Calculated properties

According to ωB97X-D3(BJ), gaseous MoH(GeH3)Cl4 has a dipole moment of 1.40 D.
At the ωB97X-D3(BJ) level, gaseous MoH(CH2CHCHCH2)2(OH) shows a dipole moment of 1.57 D.
According to ωB97M-V without VV10//ωB97X-D3(BJ), gaseous Cr(C6H6)(CO)3 (name: (benzene)tricarbonylchromium) has a dipole moment of 4.91 D.
At the ωB97X-D3(BJ) level, gaseous Ga(C2H5)(CH3O)2 shows a dipole moment of 1.97 D.
At the ωB97X-D3(BJ) level, gaseous W(CH3)2F4 shows a dipole moment of 1.30 D.
At the ωB97X-D3(BJ) level, gaseous GeH3Br shows a dipole moment of 1.96 D.
At the rev-vdW-DF2 level, gaseous ZrC13H32N2O4, the monomer of Zr2(C7H17N2O)2(OEt)6 (C7H17N2O has SMILES CN(C)CC([O-])CN(C)C) (from the crystal with space group P-1, 2 formula units per primitive cell, hypothetical packing copied from the Ti analogue, an ordered model of a disordered crystal) shows a dipole moment of 2.55 D.
According to ωB97X-D3(BJ), gaseous Mo(NHSi(NH2)3)(OH)F4 (remark: a species has a lower, rearranged form) has a dipole moment of 7.51 D.
At the ωB97X-D3(BJ) level, gaseous WOBrF3 shows a dipole moment of 0.73 D.
At the ωB97X-D3(BJ) level, gaseous MoH(CH3O)(EtCp)2 shows a dipole moment of 1.80 D.
At the ωB97X-D3(BJ) level, gaseous Mo(CH3CH(CH3)O)F4 shows a dipole moment of 3.32 D.
At the ωB97X-D3(BJ) level, gaseous Hf(CH3O)3(CH3S) shows a dipole moment of 2.92 D.